Formula & Symmetry & Theory & Theoretical band gap [eV] \\
\hline
quadruple perovskite Mn₇BiO₁₂ & Cm, no. 8 & DFT-HSE06 & 0.54 \\
PuRb₂Br₆ & Fm3̄m, no. 225 & r²SCAN+rVV10 & 0.77 \\
MoMnSb & F-43m & DFT-HSE06 & 0.00 \\
C₁₂H₁₂BrPS & P1̄, no. 2 & DFT-HSE06 & 3.42 \\
RaAtF & P4/nmm, no. 129 & r²SCAN+rVV10 & 3.87 \\
Pu₃CeTl₄Se₈ & R3̄m, no. 166 & DFT-HSE06 & 2.05 \\
ZrZn7 & P4/mmm & DFT-r2SCAN & 0.00 \\
Ba2IrGa7 & P-4m2 & DFT-r2SCAN & 0.00 \\
iron(II) molybdate & P2₁/c, no. 14 & DFT-HSE06 & 2.68 \\
LaZrSbO6 & P312 & DFT-HSE06 & 5.08 \\
LaPdSn & Pnma & DFT-r2SCAN & 0.00 \\
ZrTi6Pb4 & R-3m & DFT-r2SCAN & 0.00 \\